First-principles data

1. tetragonal PdRhLa4 in P4/mcc: DFT (PBEsol) volume 26.9 Å³/atom
2. hexagonal Mg9Si5 in P63/m: r2SCAN meta-GGA density of states within about 0.4 eV of the Fermi level 0.067 states/eV per atom
3. rhombohedral AuCoIr2La6 in R3: HSE06 hybrid DFT density of states within about 0.4 eV of the Fermi level 0.637 states/eV per atom
4. tetragonal ordered Sr0.25Ca0.75Au in P4/mmm, neutral Ca self-interstitial (Ca_{i}), 32-atom cell, chemical potentials of the pure elements: rMS-RPBEl (remark: doubtful: it includes the strain energy of another functional's geometry) formation energy 3.23 eV